Simulation summary

According to HSE06 at r2SCAN's lattice, Se on Si's site next to interstitial O in diamond cubic Si (Fd-3m) (charge 0, Cs symmetry, local vibrational mode: the highest of 2, an asymmetric Si-O-Si stretch) has a harmonic wavenumber for a supercell of 64 lattice sites with single-k-point sampling of 1127 1/cm. According to r2SCAN, C on Si's site next to interstitial K in alpha-quartz SiO2 (P3221) (charge 0, C1 symmetry, local vibrational mode: the 3rd highest of 3, in a phonon gap) (remark: its lab check passed, but had no case like this; may lie within the host's longitudinal optical band) has a harmonic wavenumber ν̃ of 887 1/cm and a harmonic LVM frequency (defect carbon as ¹³C instead of ¹²C) of 883 1/cm.